Computed values

With ωB97M(2) with measured sublimation enthalpies and rev-vdW-DF2's formation energy of the solid, we obtain for the reaction MoF5(g) + 13/2 SiH3Cl(g) → MoSi2(s) + 5/4 SiF4(g) + 13/4 SiCl2(g) + 39/4 H2(g) (remark: the same calculation in ωB97M-V missed its lab check) a reaction enthalpy at 298 K of -4.17 eV.

Calculations on the reaction Ir(acac)(CO)2(g) + 9/2 CH3OH(g) → Ir(s) + 4 CH3CHO(g) + 7/2 HCHO(g) + H2O(g) (acac: acetylacetonate) with CCSD(T) with measured sublimation enthalpies yield a reaction enthalpy at 298 K of 3.11 eV.